Calculated properties

Formula	System	Theory	Remark	Entropy change from crystal to vapour at 298 K and a pressure of 1 bar [J/(mol K)]
solid-phase Se₂Cl₂	molecular solid, space group: P21/c, formula units per primitive cell: 4	rev-vdW-DF2	this method missed its lab check on differences between like compounds; probably too high, as the crystal has no thermal expansion or disorder; the crystal's bond lengths may be wrong, to judge by measurements	182